Computed values

underdense amorphous InGaZnO₄ of density 5.53 g/cm³, O atom (bonded to 2 In and 1 Ga; 3.50 Å from the defect) at interstitial H (charge +1; as a hydroxyl; nearest metals Ga at 2.4 Å, Ga at 2.6 Å, Zn at 2.6 Å, Zn at 2.9 Å and Ga at 3.0 Å) | DFT-r2SCAN (remark: such values missed their lab check; a learned potential made the glass) | ¹⁷O NMR quadrupolar coupling parameter C_Q: 5.55 MHz | electric field gradient asymmetry parameter: 0.59
α-cristobalite SiO2(101) with 4.9 single silanols per nm², reaction O-AlEt2* + NH3 → O-AlEt(NH2)* + C2H6 (co-reactant's ligand exchange; following O-H* + AlEt3 → O-AlEt2* + C2H6; the grafted Al is bonded to one O and one OH of the surface), 1.63 nm² cell | rev-vdW-DF2//r²SCAN+rVV10 (remark: not checked against measurements) | E_ads of the unreacted molecule (negative = bound): -0.99 eV | reaction energy ΔE, separated reactants → separated products: -0.58 eV | overall reaction energy at the best site found, separated reactants to separated products: -1.30 eV | reaction energy from separated reactants to adsorbed products, before desorption: -0.83 eV | E_des of the gaseous product: 0.25 eV